Crystal  Symmetry  Case  lab value  Method  Remark  Result
dhcp Pd  P63/mmc  -  Pd (Fm-3m): shear modulus = 43 GPa (polycrystal), Young's modulus = 123 GPa (polycrystal, 293 K)  WC  -  density of states N(E) averaged over approximately EF ± 0.2 eV 2.193 states/eV per atom; Fermi velocity averaged over the Fermi surface 2.314 10⁵ m/s; Hill-averaged shear modulus GH 43.92 GPa; Young's modulus (Voigt–Reuss–Hill average) 123.2 GPa; C11 274.6 GPa; C12 204.3 GPa
CdIn₂GeO₆  #187  at 5 GPa  -  DFT (LDA)  -  density of states N(E) averaged over approximately EF ± 0.2 eV 0.089 states/eV per atom
CSi₇  #146  -0.5% uniaxial strain along [11-20]  -  GFN1-xTB (tight binding)  -  density of states N(E) averaged over approximately EF ± 0.2 eV 0.145 states/eV per atom; energy difference ΔE with respect to the unstrained lattice 0.178 meV per atom; σ (uniaxial, tension positive) -0.579 GPa
L10 PdZn  P4/mmm  -  -  MS2  -  density of states N(E) averaged over approximately EF ± 0.2 eV 0.216 states/eV per atom; Fermi velocity averaged over the Fermi surface 10.67 10⁵ m/s
Ga₃AlNAs₃  #6  -  -  MS2  -  density of states N(E) averaged over approximately EF ± 0.2 eV 0.028 states/eV per atom
ZrTiSiGe  Pm  at 12 GPa  -  DFT-PBE  -  density of states N(E) averaged over approximately EF ± 0.2 eV 0.248 states/eV per atom
TaWS2Se2  -  sheet, +1% biaxial strain in its plane  -  DFT-PBEsol  -  density of states N(E) averaged over approximately EF ± 0.2 eV 0.463 states/eV per atom; energy difference ΔE with respect to the unstrained lattice 2.712 meV per atom; avg. in-plane σ2D (tension > 0) 1.506 N/m
SrTaP₂Br  #46  -  -  DFT-PBE  -  density of states N(E) averaged over approximately EF ± 0.2 eV 0.228 states/eV per atom
h-YFeO₃  #194  spins ferromagnetic  -  TPSS  -  density of states N(E) averaged over approximately EF ± 0.2 eV 0.473 states/eV per atom; DOS spin polarization near EF 30.12 %; largest atomic spin magnetic moment 3.806 Bohr magnetons
GeSe₂  #164  -  GeSe2 (amorphous): shear modulus = 10 GPa, Young's modulus = 27.5 GPa  PBE+D3(BJ)  -  density of states N(E) averaged over approximately EF ± 0.2 eV 0.283 states/eV per atom; Fermi velocity averaged over the Fermi surface 3.294 10⁵ m/s; Hill-averaged shear modulus GH 17.33 GPa; Young's modulus (Voigt–Reuss–Hill average) 44.88 GPa; C11 107.1 GPa; C12 40.50 GPa
Ta2Nb2AsBi3  C2  -  -  DFT-PBE  -  density of states N(E) averaged over approximately EF ± 0.2 eV 0.276 states/eV per atom
ordered PdGe₀.₂₅Si₀.₇₅  #6  -  -  PW91  -  density of states N(E) averaged over approximately EF ± 0.2 eV 0.299 states/eV per atom
ordered W₀.₇₅Mo₀.₂₅  #166  -1% biaxial strain in the (0001) plane  -  optB88-vdW  -  density of states N(E) averaged over approximately EF ± 0.2 eV 0.510 states/eV per atom; Fermi velocity averaged over the Fermi surface 7.708 10⁵ m/s
CoCu  #12  +1.6% uniaxial strain along [100]  -  DFT-PBE  doubtful: the average over energy may be far from the value at the Fermi level itself, and can even change the other way  density of states N(E) averaged over approximately EF ± 0.2 eV 1.030 states/eV per atom; Fermi velocity averaged over the Fermi surface 2.522 10⁵ m/s; DOS spin polarization near EF -67.63 %
SrRu₂As₂  #139  -  -  WC  -  density of states N(E) averaged over approximately EF ± 0.2 eV 0.344 states/eV per atom
ZrHfMoSi₆  #3  -  -  TPSS  -  density of states N(E) averaged over approximately EF ± 0.2 eV 0.246 states/eV per atom
W2MoSi6  C2/m  -  -  DFT (LDA)  -  density of states N(E) averaged over approximately EF ± 0.2 eV 0.093 states/eV per atom
ZrTaSiGe  Pmm2  at 16 GPa  -  DFT-PBE  -  density of states N(E) averaged over approximately EF ± 0.2 eV 0.429 states/eV per atom
MoReS₂Se₂  -  2D sheet  -  rSCAN  -  density of states N(E) averaged over approximately EF ± 0.2 eV 0.453 states/eV per atom
GaAlAsBi  #160  -0.5% biaxial strain in the (11-20) plane  -  DFT (LDA)  -  density of states N(E) averaged over approximately EF ± 0.2 eV 0.060 states/eV per atom; energy difference ΔE with respect to the unstrained lattice 0.423 meV per atom; average in-plane stress (σxx + σyy)/2 (tensile > 0) -0.561 GPa
TaRuCo₂  #123  -  -  DFT-PBE  -  density of states N(E) averaged over approximately EF ± 0.2 eV 1.067 states/eV per atom; Fermi velocity averaged over the Fermi surface 3.147 10⁵ m/s; Hill-averaged shear modulus GH 127.4 GPa; Young's modulus (Voigt–Reuss–Hill average) 327.7 GPa; C11 365.6 GPa; C12 231.8 GPa
LiAl₃  #194  -  -  rSCAN  doubtful  density of states N(E) averaged over approximately EF ± 0.2 eV 0.335 states/eV per atom
AlAg  #221  -  -  DFT-PBEsol  -  density of states N(E) averaged over approximately EF ± 0.2 eV 0.450 states/eV per atom; Fermi velocity averaged over the Fermi surface 8.547 10⁵ m/s
Co₅Cu  #189  +1.2% uniaxial strain along [1-100]  -  DFT-PBEsol  -  density of states N(E) averaged over approximately EF ± 0.2 eV 0.736 states/eV per atom; DOS spin polarization near EF -58.67 %; largest atomic spin magnetic moment 1.692 Bohr magnetons; energy difference ΔE with respect to the unstrained lattice 1.111 meV per atom